tetragonal Co-Ir-Ni-Ga compound Co<sub>2</sub>IrNi<sub>3</sub>Ga<sub>2</sub> (space group P-4m2, tetragonal) was studied in LDA, where its orbital moment of the most magnetic element equals 0.091 μ_B, its Poisson's ratio (Voigt–Reuss–Hill average) equals 0.334, its longitudinal wave velocity of the polycrystalline aggregate equals 5.573 km/s, its polycrystalline transverse sound velocity equals 2.780 km/s and its Debye temperature from elastic wave velocities equals 414.6 K. Within r²SCAN, Mg2HfAl (space group P4/mmm) (on the lattice of Mg2HfIn) is found to have a computed E<sub>gap</sub> of 0.00 eV. monoclinic Hf-Au-Cd compound HfAu<sub>4</sub>Cd (space group C2/m, monoclinic) was studied in HISS, where its computed E<sub>gap</sub> equals 0.00 eV. Within r²SCAN, tetragonal copper zinc oxide (Cu<sub>2</sub>ZnO<sub>4</sub>) (space group I4<sub>1</sub>/a, tetragonal) (+2.4% biaxial strain parallel to (001)) is found to have a relative change in the (001) interplanar spacing of -2.463 %. Within GGA-PBEsol, orthorhombic Mn-Co-Pd-Ni compound MnCo<sub>2</sub>PdNi<sub>4</sub> (space group Pmmm, orthorhombic) is found to have an a-axis length of 3.519 angstrom, a cell length b of 3.582 angstrom, a length of lattice vector c of 7.086 angstrom, a crystallographic density D<sub>x</sub> of 9.554 g/cc and a ⟨d<sub>NN</sub>⟩ of 2.477 angstrom. hexagonal YPo (space group P6<sub>3</sub>/mmc, hexagonal) was studied in rev-vdW-DF2 (remark: without LO-TO splitting), where its highest phonon wavenumber at q = 0 (without LO–TO splitting) equals 153 cm^-1. CdHgSSe (space group P3m1) (-2.4% biaxial strain in the (0001) plane, other dimensions held) was studied in r²SCAN, where its E(ε) − E(0) equals 13.41 meV per atom and its mean biaxial stress (tension positive) equals -3.257 GPa. Within GGA-PBEsol, orthorhombic thallium lead triiodide (TlPbI<sub>3</sub>) (space group Cmcm, orthorhombic) is found to have a m<sub>e</sub>* of 0.32 m_e.